trigonal Te(10-11), 17.9 Å film by HSE06 => computed band gap 0.00 eV; vs measured: bulk Te (P3121): band gap = 0.34 eV (direct)
Ti4NbRuC3N3 (space group Pm, monoclinic) by PBEsol => mean distance from Nb to its 6 nearest neighbours 2.170 Å, mean distance from Ru to its 6 nearest neighbours 2.181 Å
HgZnBiBr(11-20) (space group P3m1, trigonal), 9.4 Å film by PBE+D3(BJ) => computed band gap 0.48 eV
CrB-type CaSi (space group Cmcm), Ga substituting for Si, 1 in 16 by PBEsol => lattice constant a 4.479 Å, lattice constant b 10.67 Å, lattice constant c 3.891 Å, mean distance from the doped site to its 2 nearest neighbours 2.503 Å, change in volume per atom 0.733 %
LiGaSSe(100) (space group Pmn2_1, orthorhombic), 5.8 Å film by PBEsol => electron affinity 3.96 eV
NbWSe3Te (space group P3m1, trigonal), neutral tellurium vacancy (V_{Te}), 24-atom cell, from the pure elements by PBE+D3(BJ) => formation energy 1.71 eV
hexagonal Ag2O by LDA => density of states within about 0.4 eV of the Fermi level 0.509 states/eV per atom
Hg3Zn3TeSe5 (space group P31m, trigonal) by PBEsol => formation energy -0.37 eV per atom
Mg4ZnO5(100) (space group C2/m, monoclinic), 8.6 Å film by PBEsol => surface energy 3.09 J/m²
CdHgSTe (space group P3m1, trigonal) by HSEsol => computed band gap 0.00 eV
MgZnNF(11-20) (space group P-6m2, hexagonal), 7.0 Å film by HSEsol => computed smallest direct gap 2.672 eV
ThCu2Si2 (space group I4/mmm, tetragonal), neutral copper-on-silicon antisite (Cu_{Si}), 25-atom cell by r2SCAN => mean outward shift of the defect site's first shell of neighbours 0.033 Å, largest shift of a host atom 0.068 Å
rock-salt MgO(110), 9.0 Å film by HSEsol => ionization energy 5.83 eV; vs measured: MgO (Fm-3m): ionisation energy = 6.7 eV (MIES)
Mg4ZnS5(100) (space group C2/m, monoclinic), 10.6 Å film by HSE06@PBE => computed smallest direct gap 2.267 eV
ZrTi2N3(001) (space group Immm, orthorhombic), 13.9 Å film by PBEsol (remark: doubtful: it includes the strain energy of another functional's geometry) => surface energy 3.11 J/m²
SnSi2Ge2 (space group Cm, monoclinic) by r2SCAN => computed band gap 0.47 eV
Mo2S3Se (space group P2/m), sheet, 2 layers by PBE+D3(BJ) => ionization energy 5.62 eV
AuS (space group P6_3mc, hexagonal) by PBEsol => computed band gap 0.00 eV
ZnO (space group P42/mnm), neutral H interstitial, 32-atom cell, Zn-rich by PBE => formation energy 0.79 eV
Al9In3S14 (space group Pm, monoclinic) by PET-OMat-S (machine-learned potential) (remark: doubtful: the cell and its end members may not have kept one structure) => energy of mixing from In6S7 and Al6S7 in the P21/m structure -14.86 meV/atom
TaN, (11-20) surface slab, about 7 Å thick, with W for the outermost Ta by PBEsol => density of states within about 0.2 eV of the Fermi level 0.507 states/eV per atom
InGaN2 (space group P3m1), (11-20) surface, 5.0 Å film by HSE06@PBE => ionization energy 6.12 eV
CdCl2 (space group R-3m, rhombohedral), two-dimensional (2D) nanosheet, 4 layers by PBEsol+D3 => electron affinity 4.53 eV
Al2SeS(100) (space group Pmn2_1, orthorhombic), 7.5 Å film by r2SCAN => ionization energy 5.48 eV